| compound | symmetry | theory | remark | result |
|---|---|---|---|---|
| cubic Zr₃Al₂N | P4₁32, cubic | r2SCAN meta-GGA | the magnetic order is undecided | maximum local magnetic moment 0.07 Bohr magnetons; magnetization 0.06 T; spin polarization ratio at the Fermi energy (absolute value) 30 % |
| tetragonal CePt₂Be₂N | I4/mmm, tetragonal | DFT (PBEsol) | - | maximum local magnetic moment 0.76 Bohr magnetons; magnetization 0.14 T; spin polarization ratio at the Fermi energy (absolute value) 67 %; ferromagnetic stabilization energy relative to the lowest competing magnetic order 29 meV per magnetic atom |
| monoclinic Fe₃ZnSb₈ | P2/m, monoclinic | r2SCAN meta-GGA | - | maximum local magnetic moment 2.16 Bohr magnetons; magnetization 0.03 T; spin polarization ratio at the Fermi energy (absolute value) 0.00 %; ferromagnetic stabilization energy relative to the lowest competing magnetic order -23 meV per magnetic atom |
| triclinic Cu₂V₆O₁₅ | P1̄, triclinic | r2SCAN meta-GGA | the magnetic order is undecided | maximum local magnetic moment 0.40 Bohr magnetons; magnetization 0.03 T; spin polarization ratio at the Fermi energy (absolute value) 17 %; ferromagnetic stabilization energy relative to the lowest competing magnetic order -3 meV per magnetic atom |
| trigonal FeGeSbO₆ | P3̄1c, trigonal | r2SCAN+U | - | maximum local magnetic moment 4.10 Bohr magnetons; magnetization 0.00 T; ferromagnetic stabilization energy relative to the lowest competing magnetic order -20 meV per magnetic atom |
| hexagonal Ta₂Mn₃Si | P6₃/mmc, hexagonal | r2SCAN meta-GGA | - | maximum local magnetic moment 2.00 Bohr magnetons; magnetization 0.00 T; spin polarization ratio at the Fermi energy (absolute value) 0.00 %; ferromagnetic stabilization energy relative to the lowest competing magnetic order -20 meV per magnetic atom |
| monoclinic Ra₄Co₃O₁₀ | P2₁/c, monoclinic | r2SCAN meta-GGA | - | maximum local magnetic moment 0.81 Bohr magnetons; magnetization 0.00 T; ferromagnetic stabilization energy relative to the lowest competing magnetic order -65 meV per magnetic atom |
| TbMn4Si2 | P42/mnm | r2SCAN meta-GGA | 4f moments left out | maximum local magnetic moment 3.44 Bohr magnetons; magnetization 0.00 T; spin polarization ratio at the Fermi energy (absolute value) 0.00 %; ferromagnetic stabilization energy relative to the lowest competing magnetic order -218 meV per magnetic atom |
| rhombohedral Sr₆ScCr(BO₃)₆ | R3̄, rhombohedral | HSE06 hybrid DFT | the magnetic order is undecided | maximum local magnetic moment 2.45 Bohr magnetons; magnetization 0.09 T; ferromagnetic stabilization energy relative to the lowest competing magnetic order 0.0 meV per magnetic atom |
| triclinic MoSi₈As₇S₈ | P1, triclinic | r2SCAN+rVV10 | the magnetic order is undecided | maximum local magnetic moment 1.94 Bohr magnetons; magnetization 0.07 T; ferromagnetic stabilization energy relative to the lowest competing magnetic order -8 meV per magnetic atom |
| Co8MnRh15S32 | R-3m | r2SCAN meta-GGA | the magnetic order is undecided | maximum local magnetic moment 3.59 Bohr magnetons; magnetization 0.05 T |
| monoclinic Y₃U₂O₁₀ | C2/m, monoclinic | r2SCAN+U | the magnetic order is undecided | maximum local magnetic moment 0.53 Bohr magnetons; magnetization 0.06 T; ferromagnetic stabilization energy relative to the lowest competing magnetic order 0.0 meV per magnetic atom |
| Pd7Ag2 | P-31m | r2SCAN+rVV10 | the magnetic order is undecided | maximum local magnetic moment 0.21 Bohr magnetons; magnetization 0.11 T; spin polarization ratio at the Fermi energy (absolute value) 21 %; ferromagnetic stabilization energy relative to the lowest competing magnetic order 1 meV per magnetic atom |
| triclinic CrZr₇(P₂O₇)₈ | P1̄, triclinic | PBE0 | the magnetic order is undecided | maximum local magnetic moment 1.66 Bohr magnetons; magnetization 0.02 T |
| tetragonal Ag₈Al₇RhTe₁₆ | I4̄, tetragonal | HSEsol | - | maximum local magnetic moment 1.05 Bohr magnetons; magnetization 0.02 T |
| trigonal NdPa₂O₆ | P3̄m1, trigonal | HSE06 hybrid DFT | 4f moments left out; the magnetic order is undecided | maximum local magnetic moment 0.71 Bohr magnetons; magnetization 0.09 T |